Computed values

Task: estimate the PBEsol ΔSCF on r2SCAN geometries result for an Al atom (bonded to 3 O at 1.75 to 1.82 Å and 1 N at 1.89 Å; 2.1 Å into the amorphous Al2O3 from the electrode's outer plane) in a stack of amorphous Al$_{2}$O$_{3}$ capacitor with TiN(001) electrodes (remark: atoms' shifts narrowly missed their lab check; one small model of the interface; the stack has a lower, rebuilt form; the oxide's binding energies are probably too high).
Answer: Fermi-level-referenced Al 2p binding energy (calibrated with one measured line) 74.98 eV

Task: estimate the PBEsol ΔSCF on r2SCAN geometries result for an Al atom (bonded to 7 Ti at 2.73 to 2.89 Å and 2 Hf at 2.76 to 3.02 Å; in the electrode's outer plane) in a stack of amorphous HfO$_{2}$ capacitor with Ti$_{3}$AlC(001) electrodes (remark: atoms' shifts narrowly missed their lab check; one small model of the interface; the stack's own moments are left out).
Answer: Fermi-level-referenced Al 2p binding energy (calibrated with one measured line) 71.99 eV

Task: estimate the r2SCAN ΔSCF result for an Al atom (bonded to 4 O at 1.77 to 1.79 Å; 3.2 Å into the amorphous Al2O3 from the electrode's outer plane) in a stack of Mo(110)/a-Al$_{2}$O$_{3}$/Mo(110) stack with 6.2 extra O atoms per nm² (remark: atoms' shifts narrowly missed their lab check; one small model of the interface; the stack has a lower, rebuilt form; the oxide's binding energies are probably too high).
Answer: Fermi-level-referenced Al 2p binding energy (calibrated with one measured line) 75.51 eV

Q: What does r2SCAN ΔSCF give for an Al atom (bonded to 3 O at 1.81 to 2.02 Å and 1 W at 2.69 Å; 2.6 Å into the amorphous Al2O3 from the electrode's outer plane) in a stack of a-Al$_{2}$O$_{3}$ with W(110) top and bottom electrodes (remark: atoms' shifts narrowly missed their lab check; one small model of the interface; the stack has a lower, rebuilt form; the oxide's binding energies are probably too high)?
A: The Fermi-level-referenced Al 2p binding energy (calibrated with one measured line) is 73.86 eV.

Q: What does r2SCAN ΔSCF give for an added Al atom (bonded to 1 O at 1.86 Å and 4 N at 1.99 to 2.15 Å; 0.3 Å outside the electrode's outer plane) at Al on Ti's site (0.3 Å outside the electrode's outer plane) in a stack of amorphous HfO$_{2}$ capacitor with TiN(001) electrodes (remark: atoms' shifts narrowly missed their lab check; one small model of the interface; the stack has a lower, rebuilt form; the oxide's binding energies are probably too high)?
A: The Fermi-level-referenced Al 2p binding energy (calibrated with one measured line) is 74.87 eV.